Calculated properties

GaN (wurtzite), Sc content 25% of cation sites, (0001) film, ε_xx = ε_yy = +1%, single SQS cell (Ga36Sc12N48), lowest unconstrained switching pathway found, 48 f.u. switched | r2SCAN+rVV10 (remark: not checked against measurements) | ferroelectric switching barrier 91.2 meV per formula unit
ZrO2 in the polar orthorhombic phase (space group Pca2_1, No. 29) with uncompensated V_O on 3.12% of O sites, zero stress, Zr32O62 supercell, homogeneous switching via Pbcm with O atoms crossing the cation planes | HSE06 on r2SCAN+rVV10 geometries (remark: not checked against measurements) | ferroelectric switching barrier 147.0 meV per formula unit
polar orthorhombic (Pca21) ZrO2 with Lu on 6.25% of the cation sites and compensating vacancies on 1.56% of the O sites, stress-free, one quasi-random Zr30Lu2O63 cell, uniform polarization reversal through the tetragonal structure | LDA (remark: not checked against measurements) | ferroelectric switching barrier 25.7 meV per formula unit | total energy change on polarization reversal with the dopant configuration frozen 7.7 meV per formula unit | spontaneous polarisation along c, taken as half the switched charge 51.2 μC/cm²
polar orthorhombic (Pca21) ZrO2 with Sn on 6.25% of the cation sites and uncompensated vacancies on 3.12% of the O sites, stress-free, one quasi-random Zr30Sn2O62 cell, uniform polarization reversal with oxygen crossing the cation planes, through Pbcm | HSE06 on r2SCAN+rVV10 geometries (remark: not checked against measurements) | ferroelectric switching barrier 145.4 meV per formula unit
silicon-doped Hf0.5Zr0.5O2 in the polar Pca2_1 phase, Si on 6.25% of cation sites, (001) layer under equibiaxial strain of -3%, one Hf15Zr15Si2O64 special quasi-random cell, domain-wall-free switching through Pbcm with oxygen displaced across the cation layers | HSE06 on r2SCAN+rVV10 geometries (remark: not checked against measurements) | ferroelectric switching barrier 159.9 meV per formula unit
wurtzite Al0.75Sc0.25N:Zn (6.25% of cation sites) with compensating N vacancies (2.08% of N sites), fully relaxed, one Al33Sc12Zn3N47 SQS, lowest unconstrained polarization switching pathway found for 48 f.u. | PBEsol (remark: not checked against measurements) | ferroelectric switching barrier 67.0 meV per formula unit
orthorhombic Pca2₁ HfO2, coherent (nucleation-free) switching with polar-spacer role reversal, (011) film, -1% biaxial strain | PBEsol (remark: not checked against measurements) | ferroelectric switching barrier 77.2 meV per formula unit | spontaneous polarisation along c, taken as half the switched charge 56.5 μC/cm²
(Zn, Si)-codoped w-Al0.75Sc0.25N with Zn on 8.33% and Si on 8.33% of cation sites, cell relaxed to zero stress, single Al28Sc12Si4Zn4N48 SQS, all units switched together via the layered hexagonal phase | PBEsol (remark: not checked against measurements) | ferroelectric switching barrier 117.7 meV per formula unit | total energy change on polarization reversal with the dopant configuration frozen 8.0 meV per formula unit | spontaneous polarisation along c, taken as half the switched charge 116.6 μC/cm²
Lu/Ta co-substituted Pca2₁ ZrO2 (Lu on 12.5% of cation sites, Ta on 12.5% of cation sites), cell relaxed to zero stress, single Zr24Lu4Ta4O64 SQS, all units switched together through Pbcm, oxygen penetrating the cation planes | r2SCAN+rVV10 (remark: not checked against measurements) | ferroelectric switching barrier 130.5 meV per formula unit | total energy change on polarization reversal with the dopant configuration frozen -0.4 meV per formula unit | spontaneous polarisation along c, taken as half the switched charge 66.7 μC/cm²
Pca2₁ Hf0.5Zr0.5O2 with 6.25% Ga on cation sites and 3.12% F on anion sites, fully relaxed, one Hf15Zr15Ga2O62F2 SQS, lowest unconstrained polarization switching pathway found for 32 f.u. | r2SCAN (remark: not checked against measurements) | ferroelectric switching barrier 42.2 meV per formula unit
cerium-doped ZrO2 in the polar Pca2_1 phase, Ce on 3.12% of cation sites, unstressed, one Zr31CeO64 SQS, uniform polarization inversion, polar → tetragonal → reversed polar | r2SCAN+rVV10 (remark: not checked against measurements) | ferroelectric switching barrier 36.7 meV per formula unit | total energy change on polarization reversal with the dopant configuration frozen -0.1 meV per formula unit | spontaneous polarisation along c, taken as half the switched charge 52.4 μC/cm²
Si-doped wurtzite Al0.75Sc0.25N with Si on 12.5% of cation sites and charge-compensating vacancies on 4.17% of cation sites, cell relaxed to zero stress, single Al28Sc12Si6N48 SQS, all units switched together via the layered hexagonal phase | HSE06 on r2SCAN+rVV10 geometries (remark: not checked against measurements) | ferroelectric switching barrier 178.4 meV per formula unit
Sc/Nb co-substituted Pca2₁ HfO2 (Sc on 6.25% of cation sites, Nb on 6.25% of cation sites), at zero stress, one Hf28Sc2Nb2O64 SQS realization, spatially uniform switching, roles of polar and spacer layers exchanged | LDA (remark: not checked against measurements; another path to the same state is lower) | ferroelectric switching barrier 126.1 meV per formula unit
Pca2₁ Hf0.5Zr0.5O2 with 6.25% Gd on cation sites, compensated by vacancies on 1.56% of O sites, (111) epitaxial film, biaxial strain of -3%, alloy modelled by one Hf15Zr15Gd2O63 SQS, spatially uniform switching where the spacer layers turn polar and the polar layers turn into spacers | HSE06 on r2SCAN+rVV10 geometries (remark: not checked against measurements) | ferroelectric switching barrier 30.9 meV per formula unit
Al/Ta co-substituted Pca2₁ ZrO2 (Al on 3.12% of cation sites, Ta on 3.12% of cation sites), fully relaxed, one Zr30AlTaO64 SQS, lowest unconstrained polarization switching pathway found for 32 f.u. | PBEsol (remark: not checked against measurements) | ferroelectric switching barrier 23.8 meV per formula unit
germanium-doped ZrO2 in the polar Pca2_1 phase, Ge on 6.25% of cation sites, (111) film, ε_xx = ε_yy = +1%, single SQS cell (Zr30Ge2O64), lowest unconstrained switching pathway found, 32 f.u. switched | PBEsol (remark: not checked against measurements; the path passes a structure below both polar states) | ferroelectric switching barrier 7.9 meV per formula unit